formula & case & functional & remark & defect charge q stable over the whole Si0.75Ge0.25 bandgap [e] \\
\hline
Ge on Si's site near the interface of SiO2 on Si0.75Ge0.25(001) strained to Si & 5.8 Å deep in the a-SiO2 layer measured from interface 1, bonded to 4 O & HSE06 & one site in one model; shallow levels aren't counted & 0.00 \\